{"formula": "Ti3N2", "sg": "Pnma", "xc": "r2SCAN meta-GGA", "V/N [Å³/atom]": 11.3}